Calculated properties

Crystal & Space group & System & Theory & Remark & Result \\
\hline
Al2O3 film on the In0.5Ga0.5As(110) substrate & - & As atom (bonded to 1 Al at 2.45 Å, 2 Ga at 2.57 Å and 1 In at 2.67 Å; 0.7 Å into the In0.5Ga0.5As from the interface) in a stack & r2SCAN ΔSCF on HSE06 geometries & atoms' shifts narrowly missed their lab check; one small model of the interface; the alloy is an ordered stand-in & As 3d binding energy shift relative to the average inside the In0.5Ga0.5As layer 0.25 eV \\
zinc-blende GaAs & F-43m & interstitial Cu, charge +1, atom: As with 1 Cu at 2.50 Å and 4 Ga at 2.50 Å, 2.5 Å from the defect & r2SCAN ΔSCF & such values missed their lab check; one k-point can split like atoms by about 0.3 eV & As 3d core-level binding energy shift from the defect-free crystal 0.32 eV; initial-state As 3d binding-energy shift with respect to the pristine crystal 0.38 eV; core-hole screening component of the arsenic 3d XPS chemical shift vs. the defect-free crystal -0.06 eV \\